{"compound": "low-density amorphous InGaZnO₄ (4.75 g/cm³)", "system": "O atom (bonded to 2 In and 1 Ga; 3.90 Å from the defect) at an O vacancy holding two H (charge +2; as one H on metal and a hydroxyl; the missing O was bonded to 1 In, 1 Ga and 1 Zn; nearest metals Ga at 1.8 Å, In at 2.1 Å, Zn at 2.6 Å, Ga at 3.1 Å and Zn at 3.8 Å)", "method": "HSE06 on r²SCAN geometries", "remark": "such values missed their lab check; a learned potential made the glass", "C_Q(¹⁷O) [MHz]": 6.11}